First-principles data

LuScHf2Ge8 (space group Cm) by optB88-vdW → ΔHf -0.48 eV per atom
Ta₂Zr₅ (space group I4/mmm) by PET-MAD-S 1.6 (machine-learned potential) → ΔHf 0.06 eV per atom